| compound | space group | case | method | remark | result |
|---|---|---|---|---|---|
| monolayer MgCl2 on monolayer ZrS2 in antiparallel AbC AcB stacking | - | stacking written from the bottom layer up, anion sites capitalized, lattice mismatch fully accommodated by strain | rev-vdW-DF2 | not checked against measurements | valence band maximum relative to the vacuum above -6.490 eV; conduction band minimum relative to the vacuum above -5.407 eV |
| aqueous-phase B–O bond scission by H2O, assisted by NH3, in the BF2–OSi(OH)3 cluster model of borosilicate glass | - | explicit solvation by 3 further H2O, 1 mol dm⁻³ etchant, by an associative mechanism | ωB97M-V/SMD//B3LYP-D4 | this method missed its lab check; no saddle was found, so a constrained structure stands in for it | Gibbs energy of the third transition state relative to the separated reactants (B-O breaks, 25 °C) 6.4 kJ/mol |
| alpha-Al2O3 | - | O–Si defect pair (O_i–Si_Al), charge 0, spin 1/2, about C1 symmetry, nucleus: Al with 6 O at 1.83 to 2.03 Å, 1.85 Å from the atom with the most spin | r²SCAN on HSE06 geometries | this charge is never the stable one | quadrupole coupling eQVzz/h of ²⁷Al 9.28 MHz; net spin on the atom (in its Voronoi cell) -0.006 electrons |
| InGaZnO4 | - | recoiling O atom, layered, Ga/Zn-ordered structure, axes b < a < c, bonded to 3 In and 1 Zn, 182-atom cell at 0 K, kicked about 3° off [-100], 30° from pointing at a bonded neighbour, on a line that passes 1.1 Å from the In atom 1.9 Å ahead | r²SCAN molecular dynamics | may be off, as a trajectory didn't conserve energy well | greatest kinetic energy of any other atom (after a recoil of 15.7 eV) 2.1 eV; greatest kinetic energy of any other atom (after a recoil of 17.2 eV) 3.5 eV |
| β-Si3N4 | P63/m | Ag substituting for Si (Ag_Si), charge 0, spin 3/2, about Cs symmetry, nucleus: Si with 4 N at 1.67 to 1.75 Å, 3.61 Å from the atom with the most spin, mean of 2 alike | DD-PBE0 on HSE06 geometries | the isotropic part lacks core polarization | isotropic ²⁹Si hyperfine coupling a 3.76 MHz; axial ²⁹Si hyperfine coupling b (A∥ = a + 2b) 0.22 MHz |
| one additional He atom incorporated in an amorphous WSi2 matrix | - | single cell, highest saddle of the easiest percolating path, neighbours W 2.05, Si 2.21, Si 2.36 Å, no ZPE | RPBE on rescaled r²SCAN geometries | not checked against measurements; a most stable site has a host atom moved to another place, and a lower one may have been missed; for H in metallic glasses such barriers are mostly above the measured ones; a learned potential made the glass | activation energy of diffusion 2.52 eV |
| SiI2N(C(CH3)(NCH(CH3)2))(CH(CH3)2)* → iPr-amd* + SiI2* on the Co/Si-terminated CoSi2(110) surface | - | iPr-amd: N,N'-diisopropylacetamidinate | optB88-vdW//rev-vdW-DF2 | the same calculation in rev-vdW-DF2 missed its lab check; further bonds break past the saddle | activation barrier from the adsorbed reactant 0.72 eV |
| wurtzite AlN | P63mc | As on N's site, net spin 2 μB at charge +2 and 1 μB at charge +1 | HISS | the spin is unsure | mass-weighted displacement ΔQ between the charge states (+2/+1) 1.56 amu^½ Å; largest displacement of an atom between the charge states (+2/+1) 0.14 Å |
| bare Ag(111) substrate | - | ordered monolayer of the carboxylic acid C12H25NO2 (R-COOH → RCOO* + ½ H2, R = 11-aminoundecyl), areal density 5.56 nm⁻², 2-molecule supercell | BEEF-vdW on rev-vdW-DF2 geometries | this kind of calculation missed its lab check; such changes were mostly too negative | change in work function on coating -0.46 eV |
| ring-opening step cyclo[CCHCHCHCH]* -> CHCHCHCHC* on the Pt(111) surface | - | - | harmonic transition-state theory on optB88-vdW//rev-vdW-DF2 | the same calculation in rev-vdW-DF2 missed its lab check on barriers | log10 of the forward rate constant in s⁻¹ (200 °C) 0.7; log10 of the forward rate constant in s⁻¹ (300 °C) 3.0; log10 of the forward rate constant in s⁻¹ (400 °C) 4.5; log10 of the backward rate constant in s⁻¹ (300 °C) -1.1 |
| post-reaction complex of the gas-phase protolysis Si(OCH3)3(OH) + H2O → Si(OCH3)2(OH)2 + CH3OH | - | singlet state | ωB97X-D3(BJ) | - | Si-O distance (bond that the reaction breaks) 3.36 Å; Si-O Mayer bond order (bond that the reaction breaks) 0.03; H-O distance (bond that the reaction breaks) 2.74 Å; H-O Mayer bond order (bond that the reaction breaks) 0.00; Si-O distance (bond that the reaction forms) 1.62 Å; Si-O Mayer bond order (bond that the reaction forms) 1.33 |
| amorphous mixed oxide of indium, gallium and zinc in the atomic proportions 1:1:2 | - | O atom (bonded to 1 Ga and 2 Zn at 1.81 to 1.94 Å), non-defective cell, melt-quench realization 7 | LAK on r²SCAN geometries | such values missed their lab check; a learned potential made the glass | quadrupole coupling C_Q of ¹⁷O 4.43 MHz |
| CuAl2 | I4/mcm | free-standing 3.11 nm thick (110) film, 29 atomic layers, both faces Al-terminated and cut 1.35 Å above the next Al layer, with 4.9 N atoms/nm² adsorbed in an ordered layer on the top face, 300 K, current along [001], by projection on atomic spheres | r²SCAN | - | share of the ballistic conductance (layer 12 from the top, Al) 1.6 %; share of the ballistic conductance (layer 13 from the top, Al) 3.3 %; share of the ballistic conductance (layer 14 from the top, Al) 1.5 %; share of the ballistic conductance (layer 15 from the top, Cu) 7.7 %; share of the ballistic conductance (layer 16 from the top, Al) 1.6 %; share of the ballistic conductance (layer 17 from the top, Al) 3.4 % |
| hexagonal HfB2 | P6/mmm | Y substituting for Hf (Y_Hf), element-rich limits at μi = μi(pure element) or where a vacancy formation energy reaches zero, other compounds neglected | optB86b-vdW on r²SCAN geometries | not checked against measurements; may not be converged with the cell's size | solution energy (Hf-rich, Y from bulk Y) 1.12 eV; solution energy (B-rich, Y from bulk Y) -2.01 eV |
| rutile SnO2 | P42/mnm | Cr on Sn's site, net spin 2 μB at charge 0 and 3 μB at charge -1 | r²SCAN | such barriers missed their lab check, and real ones can be far lower | classical capture barrier from the configuration-coordinate curves (electron capture at charge 0) 0.02 eV; Marcus capture barrier (electron capture at charge 0) 0.02 eV; classical capture barrier from the configuration-coordinate curves (hole capture at charge -1) 0.12 eV; Marcus capture barrier (hole capture at charge -1) 0.10 eV |
| dissociation of adsorbed IrF6 into adsorbed IrF5 and F on Al/Ir-terminated IrAl(110) at a preadsorbed Ir coverage of 15.6 nm⁻² | - | supercell area of 1.02 nm² | harmonic transition-state theory on RPBE//rev-vdW-DF2 | DFT didn't follow the whole path; may be too fast, as any rise to the separated fragments isn't counted | log10 of the forward rate constant in s⁻¹ (200 °C) 2.4; log10 of the forward rate constant in s⁻¹ (300 °C) 4.2; log10 of the forward rate constant in s⁻¹ (400 °C) 5.4; log10 of the reaction probability per collision from the gas (300 °C) -0.1 |
| hydroxylated m-ZrO2(-111) at a bridging OH coverage of 4.5 nm⁻² | - | C atom (bonded to 2 H and 2 C; one of 2 alike) of intact adsorbed BuOH, at a coverage of 0.75/nm² | r²SCAN+rVV10 | a bond of the surface opens | shortest bond length C-H 1.09 Å; longest bond length C-H 1.10 Å; shortest bond length C-C 1.52 Å; longest bond length C-C 1.53 Å; height above the adsorbate-free surface's top heavy atom 2.7 Å |
| reconstructed clean monoclinic HfO2(001) after O → 2 F replacement at a density of 5.7 per nm² | - | recoil ejection of F from the surface, 8.017 eV primary knock-on atom F in the topmost position, 1 F–Hf bond to the slab, directed along the normal toward vacuum, 1.06 nm² cell, 0 K, one simulation | r²SCAN molecular dynamics | the fragment may still share charge with the slab where its flight was stopped | rise of the F (at 6.17 fs) 0.54 Å; rise of the F (at 13.24 fs) 1.07 Å; rise of the F (at 20.08 fs) 1.51 Å; rise of the F (at 29.55 fs) 2.04 Å; rise of the F (at 40.37 fs) 2.56 Å; rise of the F (at 50.21 fs) 3.00 Å |
| amorphous Ga2O3 | - | Ga atom (bonded to 6 O; 2.61 Å from the defect) at interstitial H (charge -1; as a hydroxyl; nearest metals Ga at 2.4 Å, Ga at 2.6 Å, Ga at 2.8 Å, Ga at 2.8 Å and Ga at 2.9 Å) | r²SCAN | such values missed their lab check; a learned potential made the glass; metals trap two of the electrons | quadrupole coupling C_Q of ⁷¹Ga 12.8 MHz; field-gradient asymmetry η 0.53 |
| cubic BAs | F-43m | uniaxial tension along [111] superimposed on a constant hydrostatic pressure of 8 GPa, other stress components relaxed, stress and strain relative to the hydrostatic state | RPBE | not checked against measurements | ideal tensile strength (first peak of the true stress) 33.8 GPa; engineering tensile strain at the peak stress 16.6 % |
| amorphous In-Ga-Zn oxide (In:Ga:Zn = 1:3:6) | - | O atom (bonded to 1 Ga and 3 Zn at 1.85 to 2.06 Å), defect-free, quenched sample 8 | r²SCAN with semicore states | such values missed their lab check; a learned potential made the glass | quadrupole coupling C_Q of ¹⁷O -3.85 MHz |
| gaseous Pt(CH3CH2O)Cl(CO)2 | - | - | ωB97X-D3(BJ) | - | dipole moment 3.75 D |
| the reaction MoO2Cl2* + Si* → MoO2Cl* + SiCl* on Mo(321) precovered with 5.4 Si per nm² | - | 1.11 nm² cell | r²SCAN+rVV10//rev-vdW-DF2 | the same calculation in rev-vdW-DF2 missed its lab check on clean surfaces' barriers; the barrier may be too low, as DFT didn't follow the whole path | energy of the transition state less that on the clean surface, both relative to the gas 3.49 eV |
| amorphous oxide of In and Zn in the atomic ratio 1:3 | - | In atom (bonded to 6 O; 3.64 Å from the defect) at an O vacancy with one H 3.4 Å away (charge -1; as H on metal; the missing O was bonded to 3 In and 1 Zn; the metals nearest to the vacant site are In at 1.7 Å, Zn at 2.0 Å, Zn at 2.2 Å, Zn at 2.7 Å and Zn at 3.0 Å) | r²SCAN | not checked against measurements; a learned potential made the glass; it may ionize in a larger cell; metals trap two of the electrons, and in HSE06 such forms are almost never as stable as charge +1; without the cell's charged background, about 0.2 eV higher per unit of positive charge; with the core hole its sign may differ | initial-state In 1s binding-energy shift (relative to its element's mean in the defect-free film) -0.09 eV; initial-state In 1s binding-energy shift (relative to the same atom without the defect) 0.06 eV |